| Compound | Symmetry | Case | Theory | Remark | Result |
|---|---|---|---|---|---|
| (-111)-oriented monoclinic HfO2 after surface hydroxylation (2.3 × 10¹⁴ terminal and 2.3 × 10¹⁴ bridging OH groups/cm²) | - | N atom (in C8H20N2OTa; bonded to 2 C and Ta) of the adsorbed product of the step O-Ta(NtBu)(NEt2)2* + H2O → O-Ta(NtBu)(NEt2)(OH)* + HNEt2 (earlier: Ta(NtBu)(NEt2)3 binds at O-H and loses NEt2 as HNEt2), at a coverage of 0.76/nm² | PBEsol ΔSCF on r²SCAN+rVV10 geometries | not checked against measurements; the product may have lower forms | core-level N 1s binding-energy shift (relative to N bonded to 2 C and Ta in gaseous Ta(NtBu)(NEt2)3) 0.35 eV |
| a-InGaZnO (In:Ga:Zn = 3:2:1) | - | O atom (bonded to 2 In, 1 Ga and 1 Zn; 3.52 Å from the defect) at an O vacancy holding one H (charge -1; as H on metal; the missing O was bonded to 2 In and 2 Ga; nearest metals Ga at 1.7 Å, Ga at 1.9 Å, In at 2.9 Å, In at 3.4 Å and In at 3.4 Å) | HSE06 on r²SCAN geometries | such values missed their lab check; a learned potential made the glass; it may ionize in a larger cell; metals trap two of the electrons, and in HSE06 such forms are almost never as stable as charge +1; includes a lasting rearrangement of the glass | quadrupole coupling C_Q of ¹⁷O 2.66 MHz |
| shorted parallel-plate capacitor made of (0001)-oriented WZ Zn0.67Mg0.33O and (111)-oriented, nitrogen-terminated ZrN electrodes | - | thickness: 8 cation planes, alloy ordering: zigzag chains of the minority cation, electrodes: B1 ZrN strained to the film, model: abrupt, single-domain, interface: the one P points away from | r²SCAN+rVV10 | not checked against measurements; an electrode reconstructed | areal density of contacts from the film's O to the electrode's Zr 11.0 per nm²; shortest length of contacts from the film's O to the electrode's Zr 2.24 Å; mean length of contacts from the film's O to the electrode's Zr 2.29 Å; areal density of contacts from the film's Zn to the electrode's Zr 7.3 per nm²; shortest length of contacts from the film's Zn to the electrode's Zr 2.96 Å; mean length of contacts from the film's Zn to the electrode's Zr 2.96 Å |
| cubic BAs | - | platinum at an interstitial site, each chemical potential set to the energy per atom of the pure element | rev-vdW-DF2 with HSE06 band edges | a lower state may be missing; not checked against measurements | formation energy with Fermi level in mid gap 5.48 eV; most stable charge with Fermi level in mid gap 0.00 e |
| gaseous Y(NH2)(OEt)2 | - | name: amidodiethoxoyttrium | ωB97M-V//ωB97X-D3(BJ) | - | Y 5s share of the extra electron's orbital in the relaxed anion 44 %; Y 4d share of the extra electron's orbital in the relaxed anion 16 %; share of the extra electron's orbital in the relaxed anion that lies outside the free atoms' occupied shells 37 %; root-mean-square radius of the extra electron's orbital in the relaxed anion 3.0 Å |
| gas-phase proton-transfer reaction GeCl3OCH3 + CH3OH → GeCl2(OCH3)2 + HCl | - | - | ωB97X-D3(BJ) | - | Ge-Cl distance (reacting bond in the first reactant) 2.10 Å; Ge-Cl Mayer bond order (reacting bond in the first reactant) 1.12; Hirshfeld charge on the Ge in the first reactant 0.48 e; H-O distance (reacting bond in the second reactant) 0.96 Å; H-O Mayer bond order (reacting bond in the second reactant) 0.98 |
| a-InGaZnO (In:Ga:Zn = 3:1:2) | - | H atom (neighbours In at 1.87 Å (which has 4 O), In at 1.90 Å (5 O); nearest O at 2.32 and 2.37 Å) at an O vacancy with one H 3.6 Å away (charge -1; as H on metal; the missing O was bonded to 3 In and 1 Ga; the metals nearest to the vacant site are Zn at 1.5 Å, Ga at 1.6 Å, In at 2.5 Å, Zn at 2.8 Å and Zn at 3.5 Å) | LAK on r²SCAN geometries | such values missed their lab check, which had only other elements; a learned potential made the glass; it may ionize in a larger cell; metals trap two of the electrons, and in HSE06 such forms are almost never as stable as charge +1 | quadrupole coupling C_Q of ²H 0.052 MHz; field-gradient asymmetry η 0.44 |
| the reactant complex of the gas-phase protolysis ReCl5 + N2H4 → Re(NH2NH)Cl4 + HCl | - | triplet | ωB97X-D3(BJ) (ωB97X-V for some structures) | - | entropy at 298 K and 1 bar relative to the separated reactants -151.2 J/(mol K) |
| transition state of the gas-phase ligand exchange Ni(Me-amd)2 + SiH2Cl2 → Ni(Me-amd)Cl + SiH2ClN(C(CH3)(NCH3))(CH3) | - | singlet path; Me-amd: N,N'-dimethylacetamidinate | ωB97X-D3(BJ) | spin-contaminated | Ni-N distance (breaking bond) 1.99 Å; Ni-N Mayer bond order (breaking bond) 0.64; Si-Cl distance (breaking bond) 2.62 Å; Si-Cl Mayer bond order (breaking bond) 0.42; Ni-Cl distance (forming bond) 2.36 Å; Ni-Cl Mayer bond order (forming bond) 0.50 |
| a-InGaZnO (In:Ga:Zn = 1:1:4) | - | O atom (bonded to 1 In and 2 Zn; to 1 In and 3 Zn without the defect; 3.02 Å from the defect) at interstitial H (charge +1; as a hydroxyl; nearest metals Zn at 2.4 Å, Zn at 2.4 Å, Zn at 2.5 Å, Zn at 2.7 Å and In at 2.7 Å) | r2SCAN meta-GGA | not checked against measurements; a learned potential made the glass; without the cell's charged background, about 0.2 eV higher per unit of positive charge; with the core hole its sign may differ | initial-state O 1s binding-energy shift (relative to its element's mean in the defect-free film) -0.32 eV; initial-state O 1s binding-energy shift (relative to the same atom without the defect) 0.29 eV |
| amorphous In-Zn oxide (In:Zn = 2:1) | - | O atom (bonded to 3 In at 2.07 to 2.16 Å), defect-free, quenched sample 7 | HSE06 on r²SCAN geometries | such values missed their lab check; a learned potential made the glass | quadrupole coupling C_Q of ¹⁷O 3.65 MHz |
| In in place of one Ta atom 0.6 Å below the N-terminated ε-TaN(10-11) surface | - | In relaxes off the site | BEEF-vdW on rescaled rev-vdW-DF2 geometries | the same calculation in rev-vdW-DF2 missed its lab check on pure metals; reference state: metastable, as a structure with a displaced host atom lies lower | segregation energy (from the like site 3.7 Å deep, negative if this site is favored) -4.09 eV |
| B1 MgO | - | pair made of hydrogen at an interstitial site and a scandium dopant on a magnesium site, charge 0, C3v symmetry, local vibrational mode: the 2nd highest of 2, 2-fold degenerate | HSE06 at r²SCAN's lattice | - | harmonic wavenumber 1593 cm-1 |
| (-111)-oriented monoclinic ZrO2 after surface hydroxylation (4.5 × 10¹⁴ OH/cm² in bridging sites) | - | surface O atom (bonded to H and 2 Zr, and to Co of the adsorbate; donating an H bond to O; 0.3 Å below the adsorbate-free surface's top heavy atom) beside reacted dicobalt hexacarbonyl tert-butylacetylene (rearranged), at a coverage of 0.75/nm² | HSE06 ΔSCF on r²SCAN+rVV10 geometries | its lab check passed, but had no case like this; other products may be lower | core-level O 1s binding energy (from the vacuum level of the adsorbate-free surface, calibrated to one measured line) 536.34 eV; core-level O 1s binding-energy shift (relative to the substrate's own line) 1.71 eV |
| a-GaZnO (Ga:Zn = 1:5) | - | Zn atom (bonded to 4 O; 3.96 Å from the defect) at an O vacancy holding one H (charge +1; as H on metal; the missing O was bonded to 1 Ga and 2 Zn; nearest metals Zn at 1.7 Å, Zn at 1.9 Å, Ga at 2.4 Å, Zn at 2.8 Å and Zn at 2.8 Å) | r2SCAN meta-GGA | not checked against measurements; a learned potential made the glass; without the cell's charged background, about 0.2 eV higher per unit of positive charge; with the core hole its sign may differ | initial-state Zn 1s binding-energy shift (relative to its element's mean in the defect-free film) 0.66 eV; initial-state Zn 1s binding-energy shift (relative to the same atom without the defect) 0.22 eV |
| melt-quenched amorphous InGaZnO4 (quench rate 3 K/ps) | - | O atom (bonded to 1 In, 1 Ga and 2 Zn; 2.80 Å from the defect) at an O vacancy with one H 2.2 Å away (charge -1; as H on metal; the missing O was bonded to 1 In, 1 Ga and 2 Zn; the metals nearest to the vacant site are Ga at 1.7 Å, Zn at 1.8 Å, Zn at 2.3 Å, In at 2.4 Å and Zn at 2.9 Å) | r2SCAN meta-GGA | such values missed their lab check; a learned potential made the glass; metals trap two of the electrons, and in HSE06 such forms are almost never as stable as charge +1 | quadrupole coupling C_Q of ¹⁷O 2.21 MHz; field-gradient asymmetry η 0.82 |
| adsorbed cyclic CH(SiCl3)CHCHCHCH on the Ti5Si3(0001) surface exposing both Si and Ti | - | - | r²SCAN+rVV10//rev-vdW-DF2 | the same calculation in rev-vdW-DF2 missed its lab check on binding energies; run without spin, with rev-vdW-DF2's change with spin added; the program warned about an electronic state | harmonic free energy of adsorption at 10 Pa (200 °C) -0.95 eV; harmonic free energy of adsorption at 10 Pa (300 °C) -0.65 eV; harmonic free energy of adsorption at 10 Pa (400 °C) -0.35 eV |
| cubic InP | F-43m | phosphorus antisite on the indium site, charge +1, spin 1/2, about C3v symmetry, nucleus: P with 3 In at 2.56 to 2.57 Å and 1 P at 2.61 Å, with the most spin | r²SCAN on HSE06 geometries | its structure isn't quite that of the measured centre; the isotropic part lacks core polarization | isotropic ³¹P hyperfine coupling a 743 MHz; axial ³¹P hyperfine coupling b (A∥ = a + 2b) 101 MHz |
| Li+P co-substituted rocksalt GaN (cation-site fractions: 4.17% Li, 4.17% P) | - | 0 GPa, Ga44Li2P2N48 quasirandom supercell, single configuration | r²SCAN+rVV10 | - | volume per cation site 18.68 Å³ |
| alpha-quartz SiO2 | P3221 | B on Si's site next to interstitial Cu, net spin 0 μB at charge 0 and 1 μB at charge -1 | HISS | one charge is never the lowest (negative U) | mass-weighted displacement ΔQ between the charge states (0/-1) 5.17 amu^½ Å; largest displacement of an atom between the charge states (0/-1) 0.52 Å |
| a-GaZnO (Ga:Zn = 1:1) | - | O atom (neighbours Zn at 1.89 Å (which has 3 O), Zn at 1.91 Å (3 O), Zn at 1.95 Å (4 O), Zn at 2.13 Å (4 O); 2.73 Å from the defect) at an O vacancy (charge +2; the missing O was bonded to 1 Ga and 2 Zn; nearest metals Ga at 2.3 Å, Zn at 2.4 Å, Zn at 2.9 Å, Ga at 2.9 Å and Ga at 3.1 Å) | r2SCAN meta-GGA | not checked against measurements; a learned potential made the glass; without the cell's charged background, about 0.2 eV higher per unit of positive charge; with the core hole its sign may differ | initial-state O 1s binding-energy shift (relative to its element's mean in the defect-free film) 0.35 eV; initial-state O 1s binding-energy shift (relative to the same atom without the defect) 0.67 eV |
| ZnF2(110) with one added ZnF2 unit | - | reaction Zn* + F* + SiBr4(g) → ZnBr* + SiFBr3(g) at the added Zn atom (originally bonded to 5 F), 1.65 nm² cell | HSE06-D3(BJ)//r²SCAN+rVV10 | not checked against measurements | reaction energy of the ligand's uptake -1.13 eV |
| ordered Hf0.5Zr0.5O2 | Pc | pair made of a tungsten dopant on a hafnium site and a strontium dopant on a hafnium site, polar orthorhombic phase, alternating Hf/Zr (001) layers, charge state 0 | r2SCAN meta-GGA | such values missed their lab check | initial-state O 1s binding-energy shift from the perfect crystal (one atom 3.2 Å from the defect's centre, the higher in value of 2 sorts there) 0.49 eV; initial-state O 1s binding-energy shift from the perfect crystal (one atom 3.7 Å from the defect's centre) 0.94 eV; initial-state O 1s binding-energy shift from the perfect crystal (one atom 3.8 Å from the defect's centre) 0.03 eV; initial-state O 1s binding-energy shift from the perfect crystal (one atom 3.9 Å from the defect's centre) 0.31 eV; initial-state O 1s binding-energy shift from the perfect crystal (one atom 4.0 Å from the defect's centre) -0.47 eV; initial-state O 1s binding-energy shift from the perfect crystal (one atom 4.2 Å from the defect's centre) -0.31 eV |
| a-InGaO (In:Ga = 3:1) | - | Ga atom (with a share of the trapped electrons; neighbours O at 1.88, 1.88 and 2.00 Å; nearest metal In at 2.67 Å; 1.7 Å from the defect) at an O vacancy holding one H (charge -1; as H on metal; the missing O was bonded to 3 In and 1 Ga; nearest metals Ga at 1.7 Å, In at 1.9 Å, In at 2.4 Å, In at 2.5 Å and In at 3.6 Å) | HSE06 on r²SCAN geometries | such values missed their lab check; a learned potential made the glass; it may ionize in a larger cell; metals trap two of the electrons, and in HSE06 such forms are almost never as stable as charge +1; the sign means little, as η is near 1 | quadrupole coupling C_Q of ⁷¹Ga -23.7 MHz; field-gradient asymmetry η 0.97 |